DFT results

Mg2Pd3Au [P21/m], slab: large; RPBE (remark: −1.30 eV on another face); E<sub>ads</sub> of CO (RPBE): -1.09 eV